Computed values

| compound | case | method | remark | distance of the closest rhodium atom from the vacancy site in the optimised geometry [angstrom] | distance of the closest oxygen atom from the vacancy site in the optimised geometry [angstrom] | distance of the closest hafnium atom from the vacancy site in the optimised geometry [angstrom] | distance from the moved O to the nearest Rh after relaxation [angstrom] |
|---|---|---|---|---|---|---|---|
| short-circuited Rh(110)/Pca2_1-HfO2(001)/Rh(110) heterostructure | 8 cation planes thick, fcc Rh strained to fit the film, abrupt single-domain model, polarization counted from cubic fluorite, polarized from bottom to top, with one O moved from the film's outermost layer into the electrode at the bottom interface, one per 79 Å², neutral cell | r²SCAN+rVV10 | not checked against measurements | 2.07 | 2.48 | 2.26 | 1.89 |